Simulation summary

GAM gives the (110) facet of Sb6S2Te7 in C2/m (8.2 Å slab) an E_vac − E_VBM of 4.8 eV.

BEEF-vdW predicts that the (110) surface of Cu2CdSiS2Se2 in Fmm2 (13.9 Å film) has an E_vac − E_VBM of 5.7 eV.

HISS predicts that a (100)-oriented slab of potassium cuprate(III) (KCuO2) (~9 Å thick, outermost K replaced by Na) has an E_vac − E_VBM of 6.6 eV.

HSE06 gives the (010) facet of GaAl2PSb2 in Cm (4.2 Å slab) an E_vac − E_VBM of 5.7 eV.

mBEEF gives a sheet of InGaS2 in Cm (3 layers) (remark: doubtful) an E_vac − E_VBM of 5.8 eV.

PBEsol predicts that the (10-11) facet of CaZn2Bi2 in P-3m1 (3.5 Å slab) has an E_vac − E_VBM of 4.1 eV.

HSE06 predicts that the (010) facet of iridium sesquisulfide (Ir2S3) in Pbcn (9.0 Å slab) has an E_vac − E_VBM of 5.8 eV.

r²SCAN predicts that a (001)-oriented slab of LaBiO4 (about 10 Å thick, orientation given in the ordered crystal's axes, with selenium in place of the outermost oxygen) has an E_vac − E_VBM of 5.9 eV.

SCAN+rVV10 gives the (11-20) facet of Mg2Cd3S3Te2 in R3m (8.5 Å slab) an E_vac − E_VBM of 5.7 eV.

HISS gives the (010) facet of Cs2BaI4 in C2/m (7.6 Å slab) an E_vac − E_VBM of 6.2 eV.

r²SCAN predicts that the (11-20) facet of ZrTiNi2Ge2 in R3m (4.0 Å slab) has an E_vac − E_VBM of 4.0 eV.

TM gives the (10-10) surface of KRhTe2 in P-3m1 (10.6 Å film) an E_vac − E_VBM of 4.0 eV.

HSE06 predicts that the (11-20) facet of KScSe2 in R-3m (9.9 Å slab) has an E_vac − E_VBM of 4.9 eV.

HSE06 predicts that the (010) facet of MgBeSe2 in Cm (3.8 Å slab) has an E_vac − E_VBM of 6.9 eV.

WC gives a 2D sheet of GaBNP an E_vac − E_VBM of 5.4 eV.

r²SCAN gives the (010) facet of barium magnesium tetrafluoride (BaMgF4) in Cmc21 (14.6 Å slab) an E_vac − E_VBM of 8.5 eV.

r2SCAN+D3(BJ) predicts that a 2D sheet of MgPb2I6 in C2/m (thickness of 3 layers) has an E_vac − E_VBM of 6.3 eV.

HSEsol predicts that the (100) facet of InAl4PSb4 in I-4 (14.4 Å slab) has an E_vac − E_VBM of 5.3 eV.

LDA+U+SOC gives the (0001) facet of 1T-Li2NiO2 (9.9 Å slab) an E_vac − E_VBM of 3.6 eV.

HSEsol gives the (010) facet of Cs2Tl3Cl5 in C2/m (6.8 Å slab) an E_vac − E_VBM of 5.3 eV.

HISS gives the (100) facet of Y2Sc3GaN6 in C2/m (20.6 Å slab) an E_vac − E_VBM of 3.8 eV.

r²SCAN gives the (100) facet of magnesium selenate (MgSeO4) in I-4 (5.4 Å slab) an E_vac − E_VBM of 8.6 eV.

PBEsol gives the (010) surface of Cd2ZnS2Te in Imm2 (6.3 Å film) an E_vac − E_VBM of 5.1 eV.

PBEsol predicts that the (10-10) facet of Na6OTe2 in P-3m1 (17.6 Å slab) has an E_vac − E_VBM of 4.5 eV.

LDA gives the (110) surface of In2SbBi in I-42d (7.0 Å film) an E_vac − E_VBM of 4.4 eV.

optPBE-vdW predicts that the (100) surface of NbVO5 in P4/nmm (16.9 Å film) has an E_vac − E_VBM of 7.6 eV.

PBEsol gives a (001) film of RbNaCdO2 (about 7 Å thick (on the ordered crystal's own axes), with Tl for the outermost Rb) an E_vac − E_VBM of 4.5 eV.

PBEsol gives the (11-20) facet of KGeVCl6 in P312 (6.5 Å slab) an E_vac − E_VBM of 5.2 eV.

r2SCAN+D3(BJ)-ATM gives the (11-20) facet of zinc(II) oxide (ZnO) in R3m (6.4 Å slab) an E_vac − E_VBM of 6.2 eV. As measured, ZnO (P63mc) has an ionisation energy of 7.3 eV (n-type, photoelectric emission).

r2SCAN+D4 gives the (110) facet of CuBi3O6 in P2/m (12.6 Å slab) an E_vac − E_VBM of 5.4 eV.

mBEEF predicts that the (11-20) facet of K4NaAt5 in R-3m (10.0 Å slab) has an E_vac − E_VBM of 5.7 eV.

PBEsol gives the (110) facet of barium fluorozirconate (BaZrF6) in Cmme (9.5 Å slab) an E_vac − E_VBM of 8.4 eV.